First-principles data

β-Si3N4(0001) with 6.0 NH2/nm² and 6.0 NH/nm², band of the antisymmetric N-H stretch of weakly hydrogen-bonded NH2 bonded to Si (2 modes per cell) at the reacting site before the step N-H* + SiMe3Cl → N-SiMe2Cl* + CH4, 1.5 nm² cell by r2SCAN+rVV10 (remark: such values missed their lab check in r2SCAN+rVV10; rough for a hydrogen-bonded group) → anharmonic wavenumber (Morse estimate) 3441 cm-1
α-cristobalite SiO2(101) with a surface NH2 density of 4.9 nm⁻², band of the symmetric N-H stretch of weakly hydrogen-bonded NH2 bonded to Si (one mode per cell) at the reacting site before the step N-H* + SiMe3(NMe2) → N-SiMe3* + HNMe2, 1.6 nm² cell by r2SCAN+rVV10 (remark: such values missed their lab check in r2SCAN+rVV10; one of several forms of this termination; rough for a hydrogen-bonded group) → anharmonic wavenumber (Morse estimate) 3297 cm-1